Simulation summary

formula; space group; case; method; result
Ni₂AsSb; P-6m2; at a pressure of 2 GPa; PBE; "a-axis lattice constant 3.795 angstrom; c lattice constant 5.085 angstrom; ρ 8.221 g/cm3; nearest-neighbor distance averaged over all atoms 2.481 angstrom; shortest bond length from As to its first coordination sphere 2.505 angstrom; longest center-to-vertex distance in the As coordination polyhedron 2.505 angstrom"
W₂Mo₃; R-3m; -; PBEsol; "a-axis lattice constant 2.968 angstrom; c lattice constant 31.15 angstrom; ρ 13.75 g/cm3; nearest-neighbor distance averaged over all atoms 2.687 angstrom; shortest bond length from W to its first coordination sphere 2.696 angstrom; longest center-to-vertex distance in the W coordination polyhedron 2.968 angstrom"
SrMn2As2; P-3m1; no spin; PBEsol; "a-axis lattice constant 3.816 angstrom; ρ 6.179 g/cm3; nearest-neighbor distance averaged over all atoms 2.407 angstrom"
Cu₆InBi; Pmm2; -; PBE; "a-axis lattice constant 4.263 angstrom; b lattice parameter 5.678 angstrom; c lattice constant 5.140 angstrom; ρ 9.410 g/cm3; nearest-neighbor distance averaged over all atoms 2.616 angstrom; shortest bond length from Cu to its first coordination sphere 2.507 angstrom"